| Formula | Case | Method | Remark | Result |
|---|---|---|---|---|
| the reaction Ru(chd)(CO)3* → Ru(CO)3* + chd* on Al/Ru-terminated RuAl(110) | chd: 1,3-cyclohexadiene | RPBE//rev-vdW-DF2 | a lower path, on which other bonds change too, may exist; the barrier may be far too high, as the path may not begin at the reactant's lowest pose; DFT didn't follow the whole path | activation barrier relative to the adsorbed reactant 1.79 eV; apparent activation energy relative to the gas-phase reactant 0.45 eV |
| the reaction CH3NH* → CH3* + NH* on Al-terminated D023-ZrAl3(110) | - | rev-vdW-DF2 | this method missed its lab check | activation barrier relative to the adsorbed reactant 2.11 eV |
| reaction H2* → 2 H* on Si-terminated tetragonal WSi2(112) precovered with 14.5 Si per nm² | 1.24 nm² cell | rev-vdW-DF2 | this method missed its lab check on clean surfaces' barriers; the surface itself rearranges; the layer rearranges into a lower form than its reference; an adsorbed state may be short-lived; the search may have missed a lower arrangement of the layer | activation barrier relative to the adsorbed reactant 0.53 eV |
| elementary step CHOH* → HCO* + H* on the Al/Cu-terminated η2-CuAl(001) surface, with cell axes ordered b < c < a | - | optB88-vdW//rev-vdW-DF2 | the same calculation in rev-vdW-DF2 missed its lab check | activation barrier relative to the adsorbed reactant 0.63 eV |
| the reaction Al(N(CH3)2)3* → Al(N(CH3)2)2* + N(CH3)2* on Al/Ni-terminated NiAl(110) precovered with 3.7 PF3 per nm² | 1.64 nm² cell | r2SCAN+rVV10//rev-vdW-DF2 | the same calculation in rev-vdW-DF2 missed its lab check on clean surfaces' barriers; the layer rearranges into a higher form than its reference, and a lower one may exist | activation barrier relative to the adsorbed reactant 0.92 eV |
| elementary step *Al(N(CH3)2)2F → *Al(N(CH3)2)F + *N(CH3)2 over the Al-terminated Ni2Al3 (10-11) facet | - | r2SCAN+rVV10//rev-vdW-DF2 | the same calculation in rev-vdW-DF2 missed its lab check | activation barrier relative to the adsorbed reactant 0.89 eV; apparent activation energy relative to the gas-phase reactant -2.68 eV |
| reaction SiH3N(CH3)2* → N(CH3)2* + SiH3* on Si-terminated NiSi2(111) precovered with 3.5 N(CH3)2 per nm² | 1.15 nm² cell | r2SCAN+rVV10//rev-vdW-DF2 | the same calculation in rev-vdW-DF2 missed its lab check on clean surfaces' barriers; the layer rearranges into a higher form than its reference, and a lower one may exist | activation barrier relative to the adsorbed reactant 1.37 eV; apparent activation energy relative to the gas-phase reactant 0.88 eV |
| surface reaction Hf(NH3)Br4_ads → Hf(NH2)Br4_ads + H_ads on HfN(100), Hf/N termination | - | r2SCAN+rVV10//rev-vdW-DF2 | the same calculation in rev-vdW-DF2 missed its lab check; a much lower path may exist | activation barrier relative to the adsorbed reactant 1.76 eV |
| dissociation step H2(a) → 2 H(a) over Rh(211) with an acac surface density of 2.2 nm⁻² | 1.78 nm² cell, acac: acetylacetonate | rev-vdW-DF2 | this method missed its lab check on clean surfaces' barriers; it may split as it lands | activation barrier relative to the adsorbed reactant 0.02 eV |
| reaction Ir(C2H4)2(acac)* → Ir(C2H4)(acac)* + C2H4* on Ir(211) precovered with 4.4 Al per nm² | 1.82 nm² cell, acac: acetylacetonate | r2SCAN+rVV10//rev-vdW-DF2 | the same calculation in rev-vdW-DF2 missed its lab check on clean surfaces' barriers; an adsorbed state may be short-lived; DFT didn't follow the whole path | activation barrier relative to the adsorbed reactant 0.70 eV |
| reaction SiOC(CH3)(CHC(CH3)(O))* → acac* + Si* on Co/Si-terminated CoSi2(110) | acac: acetylacetonate | optB88-vdW//rev-vdW-DF2 | the same calculation in rev-vdW-DF2 missed its lab check | activation barrier relative to the adsorbed reactant 0.22 eV |
| elementary step ZrI* → Zr* + I* over the Si-terminated (021) surface of ZrSi2 (cell axes c < a < b) | - | rev-vdW-DF2 | this method missed its lab check | activation barrier relative to the adsorbed reactant 1.06 eV |
| reaction Ru(chd)(CO)* → Ru(chd)* + CO* on Ru(10-11) | chd: 1,3-cyclohexadiene | r2SCAN+rVV10//rev-vdW-DF2 | the same calculation in rev-vdW-DF2 missed its lab check; an adsorbate's ring lies on the surface, and has nearly left its metal; the barrier may be far too high, as the path may not begin at the reactant's lowest pose | activation barrier relative to the adsorbed reactant 0.60 eV |
| reaction Cu(CF3C(O)CC(CF3)O)(cod)* → Cu(cod)* + CF3C(O)CC(CF3)O* on Al/Cu-terminated θ-CuAl2(101) | cod: 1,5-cyclooctadiene | RPBE//rev-vdW-DF2 | the saddle has no imaginary mode on a rigid slab | activation barrier relative to the adsorbed reactant 0.11 eV |
| SiCl4* → SiCl3* + Cl* on the Si-terminated MnP-type RhSi(011) surface (b < a < c setting) with 12.6 Si nm⁻² preadsorbed | 1.58 nm² cell | RPBE//rev-vdW-DF2 | the search may have missed a lower arrangement of the layer; the saddle is mainly another motion than the bond's breaking; the reactant is unbound in this method, so this means little | activation barrier relative to the adsorbed reactant 0.86 eV |
| SiCl2(ads) → SiCl(ads) + Cl(ads) on HfSi(210) (Si termination, b < c < a setting) | - | RPBE//rev-vdW-DF2 | - | activation barrier relative to the adsorbed reactant 0.11 eV; apparent activation energy relative to the gas-phase reactant -1.57 eV |